[r2SCAN on r2SCAN+rVV10 geometries] amorphous Al₂O₃ with 7.2 OH groups/nm², N atom (bonded to 2 C and Mo) of intact adsorbed Mo(NtBu)2(NMe2)2, surface coverage 0.45 nm⁻² (remark: one small patch, and a learned potential made the glass; the surface is metastable, as it has a lower form; at best metastable, as a reacted form is lower; a bond of the surface opens): ground-state Bader charge of N = -1.16 e, Bader atomic charge q(N) in the core-hole final state, hole charge counted = -1.14 e, ΔN_Bader of the adsorbate (core-hole state minus ground state, overestimates charge transfer) = 0.09
[r2SCAN molecular dynamics] MoS2, recoiling Mo atom, 2H polytype, bonded to 6 S, 150-atom cell at 0 K, at r2SCAN+rVV10's lattice, kicked about 3° off [-1010], 38° from pointing at a bonded neighbour, on a line that passes 1.5 Å from the S atom 1.9 Å ahead (remark: not checked against measurements): TDE for any surviving defect = 41.0 eV
[rev-vdW-DF2] AlN(101̄0) fully covered with Al–NH₂ and N–H groups (one adsorbate per top-layer Al or N), band of the wag of NH2 bonded to Al (mixed with the bend of NH bonded to Al and Mo; the lower in wavenumber of 2 such; one mode per cell) at the reacting site after the step N-H* + MoO2Cl2 → N-MoO2Cl* + HCl, simulation cell of 0.9 nm² (remark: not checked against measurements; the product may have lower forms; less sure, as it couples to atoms that were held): absolute IR intensity A per cell (E-field perpendicular to the surface) = 0.0 km/mol
[r2SCAN+rVV10] α-cristobalite SiO₂(101) with a single-silanol density of 4.9 nm⁻², band of the torsion of OH bonded to Si (one mode per cell) at the reacting site after the step Hf-O-H* + TiCl4 → Hf-O-TiCl3* + HCl (earlier: HfCl4 binds at O-H and loses Cl as HCl, then H2O replaces the grafted group's Cl with OH, releasing HCl (three times)), simulation cell of 1.6 nm² (remark: the product may have lower forms; less sure, as it couples to atoms that were held): share of the assigned vibration in the band = 68 %
[DD-PBE0 on HSE06 geometries] polar orthorhombic hafnium dioxide (Pca2₁, no. 29), (Oᵢ–Ti_Hf) defect complex, charge +1, spin 1/2, about C1 symmetry, nucleus: Hf with 7 O at 2.03 to 2.25 Å, 4.61 Å from the atom with the most spin (remark: this charge is never the stable one; the electron may be partly the host's own): net unpaired spin inside the atomic Voronoi polyhedron = 0.001 electrons
[r2SCAN-D4/SMD//B3LYP-D4] the aqueous cleavage of the Si-H bond of Si(OH)3-H by HF with H3O⁺, 3 further explicit waters, etchant at 1 mol/L, its parts already together, associative path (remark: this method missed its lab check): Gibbs free energy of association of the separated reactants into the reactant complex at 25 °C = 20.2 kJ mol⁻¹, Gibbs free energy of the first transition state (Si-F bond formation and H transfer) relative to the separated reactants at 25 °C = 59.9 kJ mol⁻¹, ΔG of the adduct intermediate with respect to the separate reactants at 25 °C = 41.1 kJ mol⁻¹, ΔG(separated reactants → TS2) for Si–H bond cleavage with transfer of H at 25 °C = 57.9 kJ mol⁻¹, relative Gibbs energy of the post-reaction complex (25 °C, separated reactants as zero) = -89.4 kJ mol⁻¹
[r2SCAN+rVV10] (100) face of ZnCl₂ in the δ phase, top Zn atom (originally bonded to 4 Cl) carrying 2 PEt3, cell area 1.82 nm²: Bader atomic charge of Zn = 0.94 e, total Bader charge on the ligands = 0.58 e, outward relaxation of the Zn atom = 1.62 Å, bond length from the Zn atom to its nearest bonded surface atom = 2.39 Å, remaining back-bond count of the Zn atom to the surface = 3
[optB88-vdW//rev-vdW-DF2] the reaction MoO2Br2* → MoO2Br* + Br* on Si-terminated tetragonal MoSi2(112) precovered with 8.1 Cl per nm², 1.24 nm² cell (remark: the same calculation in rev-vdW-DF2 missed its lab check on clean surfaces' barriers; the layer has a lower arrangement that the search missed; the barrier may be far too high, as the path may not begin at the reactant's lowest pose; the saddle has no imaginary mode on a rigid slab; the surface itself rearranges; the layer rearranges into a higher form than its reference, and a lower one may exist; may include a further rebuilding of the surface; it binds differently on the clean surface): ΔEa,app (covered − clean), with gas-phase reference states = 3.53 eV
[HSE06-D3(BJ)//r2SCAN+rVV10] Ge(111), with one H on each top Ge atom, etch step (*Ge)SiH3 → *GeH + SiH2(g) (SiH2 leaving), 1.25 nm² cell (remark: r2SCAN+rVV10 missed its lab check on barriers; a lower path may exist; no saddle was found): activation energy barrier = 3.17 eV
[HSE06] Si vacancy with added H near the interface of SiO2 on Si0.75Ge0.25(001) strained to Si, 3.5 angstroms inside the Si₀.₇₅Ge₀.₂₅ from interface 1 (remark: one site in one model; a nearby site is lower; the defect moves or rebonds away from this site; this method missed its lab check): thermodynamic charge transition level ε(0/-1) referenced to the Si₀.₇₅Ge₀.₂₅ valence band maximum = 0.34 eV
[rev-vdW-DF2] SiI₂CH₃* decomposition to CH₃* and SiI₂* over the Si-terminated (210) facet of HfSi (lattice parameters ordered b < c < a) (remark: not checked against measurements): reaction energy with each species adsorbed separately = 0.67 eV
[r2SCAN] O vacancy with added 2 H near the interface of SiO2 on Si(001) (model 3), d_int = 5.6 Å (in a-SiO₂, from interface #1) (remark: one site in one model; includes a wider rearrangement of the stack; not checked against measurements): binding energy (positive if bound) relative to 2 separate atoms of interstitial H 5.4 Å into the amorphous SiO2 (Fermi level at the VBM of Si) = 2.91 eV, binding energy (positive if bound) relative to 2 separate atoms of interstitial H 5.4 Å into the amorphous SiO2 (Fermi level at mid-gap of Si) = 3.67 eV, binding energy (positive if bound) relative to 2 separate atoms of interstitial H 5.4 Å into the amorphous SiO2 (Fermi level at the CBM of Si) = 4.43 eV
[optB88-vdW//rev-vdW-DF2] loss of one O atom from adsorbed HCOOH to the Ru(0001) surface, leaving CHOH* and O*, at a C₂H₅ precoverage of 4.9 per nm², A = 1.02 nm² (remark: the same calculation in rev-vdW-DF2 missed its lab check on clean surfaces' barriers; the layer has a lower arrangement that the search missed; the barrier may be too high, as the path starts above the reactants' lowest state; the search may have missed a lower arrangement of the layer): Ea from the adsorbed reactant = 1.09 eV, energy of the activated complex relative to the reactant in the gas phase = 0.35 eV, ΔEa,app (covered − clean), with gas-phase reference states = 0.59 eV
[PBEsol] Si(100)-(2×1), with one H on each dimer atom, band of the C-C stretch of CH3 bonded to C (the highest in wavenumber of 3 such; 3 modes per cell) at the reacting site after the step Si-H* + Hf(NEt2)4 → Si-Hf(NEt2)3* + HNEt2, 1.2 nm² cell (remark: the product may have lower forms): average length of the stretching bonds = 1.519 Å
[HISS] O-site N with added F close to the a-SiO₂/a-InGaZnO₄ interface, d_int = 6.5 Å (in a-InGaZnO₄, from interface #1) (remark: one site in one model; includes a wider rearrangement of the stack; an unsure charge correction; not checked against measurements): E_bind of F (isolated-atom reference, positive = stable against loss of the atom), same charge +4 with and without the atom = 2.85 eV, E_bind of F (isolated-atom reference, positive = stable against loss of the atom), same charge +3 with and without the atom = 3.87 eV, E_bind of F (isolated-atom reference, positive = stable against loss of the atom), same charge +2 with and without the atom = 3.55 eV, binding energy of F relative to a free F atom (positive if bound), Fermi level at midgap of amorphous InGaZnO₄ = 2.85 eV
[r2SCAN+rVV10] terbium-doped tetragonal Hf₀.₅Zr₀.₅O₂ (space group P42/nmc) with Tb on 18.8% of its cation sites and compensating vacancies on 4.69% of its O sites, σ = 0, single SQS configuration, Hf₁₃Zr₁₃Tb₆O₆₁ (remark: not checked against measurements; the tetragonal cell is distorted, and is tetragonal only on average; nearer to cubic than to tetragonal): bulk modulus (Voigt–Reuss–Hill average) = 207 GPa, GH = 88 GPa
[PBEsol ΔSCF on r2SCAN+rVV10 geometries] bare Ir(111), C atom (bonded to 3 H and C; one of 9 alike) of intact adsorbed Ta(NtBu)(NEt2)3, coverage 0.63 per nm² (remark: not checked against measurements; a charge-transfer final state, so the main line may lie higher): core-level C 1s binding-energy shift (relative to C bonded to 3 H and C in gaseous Ta(NtBu)(NEt2)3, a mean over 9 such atoms, after adding the adsorbate-free surface's work function) = 0.44 eV
[ωB97M-V/C-PCM//B3LYP-D4] splitting of the silicon–hydrogen bond of SiH(SiH₃)₂–H (a cluster mimicking silicon) by HF dissolved in water, 6 extra explicit H2O, [etchant] = 1 M, associative pathway (remark: this method missed its lab check): maximum Gibbs energy rise from the reactants or any minimum to a later transition state at 25 °C = 92.2 kJ mol⁻¹, lg(k/s⁻¹) per bond from Eyring theory at 25 °C and c(etchant) = 1 mol/L = -3.4
[rev-vdW-DF2] (0001) face of bare titanium, ordered monolayer of the phosphonic acid C8H19O3P (R-PO(OH)2 → RPO3H* + ½ H2, R = octyl), grafting density 4.49 molecules/nm², 1 per simulation cell (remark: not checked against measurements; r2SCAN+rVV10's magnetism here may be an artefact; without spin, though the layer may be magnetic): energy change per molecule on reaction of the gas with the uncoated surface (negative if energy is released) = -4.45 eV, energy change per unit area on reaction of the gas with the uncoated surface (negative if energy is released) = -20.0 eV/nm²
[r2SCAN] bixbyite indium sesquioxide, Ni diffusing interstitially, path: the lowest for long-range travel, charge +2 (remark: the supercell may bias an open shell's anisotropy; not checked against measurements): ΔP_min, lowest principal value of the transition-state elastic dipole tensor less the orientational average of the ground-state one (P > 0 for expansion) = 1.1 eV, middle principal value of the elastic dipole difference between the transition state and the orientational average of the ground state, positive for expansion = 9.4 eV, largest eigenvalue of ΔPij = Pij(saddle) − ⟨Pij(ground state)⟩ averaged over orientations (positive for lattice expansion) = 10.9 eV
[r2SCAN+rVV10] clean (111) surface of copper, surface Cu atom (bonded to 9 Cu, and to B and Cl of the adsorbate; 0.1 Å above the adsorbate-free surface's top heavy atom) beside the adsorbed product of the step BCl3 → BCl2* + Cl*, surface coverage 1.14 nm⁻² (remark: the product may have lower forms): shortest Cu–Cu bond length = 2.45 Å, longest Cu–Cu bond length = 2.56 Å, Cu(surface)-B(adsorbate) bond distance = 2.29 Å, Cu(surface)-Cl(adsorbate) bond distance = 2.70 Å
[r2SCAN] rhombohedral (R3m) InGaZnO₄ in which 4% of the In is replaced by Ta ([Ta] = 4.9×10²⁰ cm⁻³), ordered uncharged dopants in a crystal with separate gallium and zinc layers, r2SCAN-optimized lattice of the undoped material, spin-orbit effects ignored (remark: not checked against measurements): EF − EC (undoped host with the same number of electrons in jellium) = 1.140 eV
[r2SCAN] 4H-SiC (P63mc), C on Si's site next to Mg on Si's site, on the quasi-cubic site of Si and the quasi-cubic site of Si, net spin 1 μB at charge -1 and 0 μB at charge -2 (remark: such values missed their lab check): PL FWHM (0 K, electron capture, initial charge -1) = 0.43 eV, spectral width of the emission at T = 0 K (h⁺ capture, initial q = -2) = 0.34 eV
[PBEsol on HSE06 geometries] hafnium zirconate (Pc, no. 7), (Ti_Hf–N_O) defect complex, polar orthorhombic phase, Hf and Zr in alternate (001) planes, charge 0, spin 1/2, on the O site with 2 Hf and 1 Zr at a mean 2.11 Å, about C1 symmetry, nucleus: Ti with 1 N at 1.94 Å and 6 O at 2.02 to 2.32 Å, part of the defect, 1.94 Å from the atom with the most spin (remark: not checked against measurements; this charge is never the stable one): CQ(⁴⁷Ti) = 32.2 MHz
[rev-vdW-DF2] 2-atom Ag nanocluster on β-Si₃N₄(101̄0) whose surface holds 4.5 NH₂ and 4.5 NH per nm², no reaction with the surface (remark: the same calculation in r2SCAN+rVV10 missed its lab check; may include a change of the surface itself): relative energy of the upright or heaped isomer with respect to the flat-lying isomer = 0.37 eV
[LAK on r2SCAN geometries] amorphous In-Ga-Zn oxide (In:Ga:Zn = 1:3:6), Ga atom (bonded to 4 O; 3.49 Å from the defect) at an O vacancy (charge +2; the missing O was bonded to 1 Ga and 3 Zn; nearest metals Zn at 2.3 Å, Zn at 2.5 Å, Zn at 2.6 Å, Ga at 2.8 Å and Zn at 3.2 Å) (remark: such values missed their lab check; a learned potential made the glass; includes a lasting rearrangement of the glass): NQCC C_Q for Ga-71 = 19.7 MHz
[r2SCAN+rVV10] amorphous InGaZnO₄ with 6.9 OH/nm², band of the O-H stretch of OH bonded to Ga and Zn (one mode per cell) at the reacting site after the step O-H* + O-AlCl2* → (O)2AlCl* + HCl (earlier: AlCl3 monomer binds at O-H and loses Cl as HCl), simulation cell of 1.2 nm² (remark: such values missed their lab check in r2SCAN+rVV10; one small patch, and a learned potential made the glass; other bonds also changed, which the equation doesn't show; the product may have lower forms): harm. freq. = 3796 cm^-1, anharmonic frequency (Morse estimate) = 3608 cm^-1, harmonic frequency of the deuterated isotopologue (D replacing H) = 2764 cm^-1
[r2SCAN molecular dynamics] clean m-ZrO₂(1̄11), recoil ejection of O from the surface, kick 50° from the outward normal at a random open azimuth to the outermost O, which has 2 O-Zr bonds to the surface, 1.33 nm² cell at 0 K (remark: not checked against measurements; a weaker kick sends it skimming sideways, and might free it in the end; from the kinematics of one elastic head-on hit from behind, so not a sputtering threshold): lowest helium-ion bombardment energy capable of producing the threshold recoil = 25.6 eV, lowest neon-ion bombardment energy capable of producing the threshold recoil = 16.6 eV, lowest argon-ion bombardment energy capable of producing the threshold recoil = 20.0 eV, lowest krypton-ion bombardment energy capable of producing the threshold recoil = 30.4 eV, lowest xenon-ion bombardment energy capable of producing the threshold recoil = 42.2 eV, threshold incident electron energy Eth for knock-on ejection = 108 keV
[PBEsol on rescaled r2SCAN geometries] tantalum metal (Im3̄m, no. 229), B–vacancy complex (remark: not checked against measurements): common logarithm of the vacancy content per matrix atom that puts half of the B in B–vacancy complexes at 100 °C = -22.2, common logarithm of the vacancy content per matrix atom that puts half of the B in B–vacancy complexes at 400 °C = -13.0, common logarithm of the vacancy content per matrix atom that puts half of the B in B–vacancy complexes at 800 °C = -8.8
[r2SCAN] glassy Ga₂O₃, O atom (bonded to 3 Ga at 1.83 to 1.89 Å), no defects, quench #8 (remark: such values missed their lab check; a learned potential made the glass): ¹⁷O QCC (C_Q) = 4.58 MHz, asymmetry parameter η of the electric field gradient tensor = 0.56
[r2SCAN] interstitial carbon near the interface between amorphous HfO₂ and the underlying amorphous InGaZn₄O₇, 1.7 Å from interface 2 on the a-InGaZn₄O₇ side, q = +4: 3 O neighbours, q = +2: 2 O + 1 Zn neighbours (remark: one site in one model; shallow levels aren't counted): q for E_VBM ≤ EF ≤ E_CBM in a-InGaZn₄O₇ = 4 e
[HSE06 ΔSCF on r2SCAN+rVV10 geometries] hydroxylated wurtzite ZnO(0001), with 5.6 bridging OH per nm², O atom (in CH4GaO; bonded to H and Ga, and to Zn of the surface) of the adsorbed product of the step O-GaMe2* + H2O → O-GaMe(OH)* + CH4 (earlier: GaMe3 binds at O-H and loses Me as CH4), coverage 0.92 per nm² (remark: not checked against measurements; the slab has an unscreened polarization field; the product may have lower forms): O 1s CLS relative to O coordinated to 2 H in an isolated H₂O molecule = -4.89 eV